According to r2SCAN with HSE06 band edges, the point defect As$_{Si}$ in sinoite (disilicon dinitride oxide) (remark: a further charge may be stable; this method missed its lab check) has a highest stable charge of 1 e.

At the r2SCAN with HSE06 band edges level, the point defect Fe$_{Mg}$ in cubic magnesium oxide (No. 225) (remark: the carriers may be the host's own; a charge may not be stable; this method missed its lab check) shows a highest stable charge of 3 e.